* Al5C3N in #186, -1.5% biaxial strain parallel to (10-10): r²SCAN+D3(BJ)-ATM average high-frequency dielectric constant 6.427, direction-averaged n(0) 2.535
* SrPb5Te6 in #12, +1.5% biaxial strain parallel to (010): GGA-PBEsol (remark: doubtful) average high-frequency dielectric constant 20.51, direction-averaged n(0) 4.529
* ordered RbBr0.75I0.25 in #65: r²SCAN+D3(BJ)-ATM average high-frequency dielectric constant 2.473, direction-averaged n(0) 1.573
* BaSrMgAs2 in #36: GGA-PBEsol (remark: doubtful) average high-frequency dielectric constant 9.294, direction-averaged n(0) 3.049
* K4InI5 in #87: r²SCAN average high-frequency dielectric constant 3.305, direction-averaged n(0) 1.818, extraordinary minus ordinary refractive index 0.072
* In2BiSbS6 in Pmn21: r²SCAN average high-frequency dielectric constant 8.098, direction-averaged n(0) 2.846
* Cs2Na2HgSb2 in #166: BLYP+D3(BJ) (remark: doubtful) average high-frequency dielectric constant 6.075, direction-averaged n(0) 2.465
* ordered NaHf1.5Zr0.5N3 in #8: r²SCAN average high-frequency dielectric constant 6.909, direction-averaged n(0) 2.629
* Cs2CdS2 in #72, -1.6% biaxial strain parallel to (010): r²SCAN+D3(BJ)-ATM average high-frequency dielectric constant 3.796, direction-averaged n(0) 1.948
* Zn6TiO8 in #225, [111] axis strained uniaxially by +0.75%: r²SCAN+D3(BJ)-ATM average high-frequency dielectric constant 4.709, direction-averaged n(0) 2.170, extraordinary minus ordinary refractive index 0.008
* Cs3BrCl2 in #63: r²SCAN average high-frequency dielectric constant 2.381, direction-averaged n(0) 1.543
* PbSn2ZnSeS3 in #8: r²SCAN (remark: doubtful) average high-frequency dielectric constant 9.545, direction-averaged n(0) 3.089
* BeZn4S5 in I-4m2: r²SCAN+D3(BJ) average high-frequency dielectric constant 5.339, direction-averaged n(0) 2.311, extraordinary minus ordinary refractive index 0.014
* K2TeBr3Cl3 in #8, using the Rb2TeBr3Cl3 cell parameters: GGA-PBEsol average high-frequency dielectric constant 3.640, direction-averaged n(0) 1.908
* PbCdSe2 in #129: GAM (remark: doubtful) average high-frequency dielectric constant 13.72, direction-averaged n(0) 3.704
* ordered Cs0.5K1.5S0.5Se0.5 in #160: r²SCAN average high-frequency dielectric constant 3.098, direction-averaged n(0) 1.760, extraordinary minus ordinary refractive index -0.008
* Rb2PdHg2Cl8 in #12, +0.75% shear, axes [010] and [001]: GGA-PBEsol average high-frequency dielectric constant 3.485, direction-averaged n(0) 1.867
* CsNa2TaS4 in I-42m: GGA-PBEsol average high-frequency dielectric constant 3.907, direction-averaged n(0) 1.977, extraordinary minus ordinary refractive index 0.037
* BaSrAu4O4 in I-4m2: r²SCAN average high-frequency dielectric constant 6.001, direction-averaged n(0) 2.450
* Ba3HfZrTiO9 in #156: GGA-PBEsol average high-frequency dielectric constant 5.351, direction-averaged n(0) 2.313, extraordinary minus ordinary refractive index -0.004
* wolframite-type scandium tantalate, [010] axis strained uniaxially by -2%: AK13 average high-frequency dielectric constant 4.650, direction-averaged n(0) 2.156
* ordered Mg0.6Zn0.4S0.4Se0.2Te0.4 in #8: GGA-PBEsol (remark: doubtful) average high-frequency dielectric constant 6.020, direction-averaged n(0) 2.454
* NaLiSrBr4 in #8: r²SCAN+D3(BJ)-ATM average high-frequency dielectric constant 2.779, direction-averaged n(0) 1.667
* CaPbSe2 in #123, using the SrPbSe2 cell parameters: GGA-PBEsol (remark: doubtful) average high-frequency dielectric constant 12.38, direction-averaged n(0) 3.518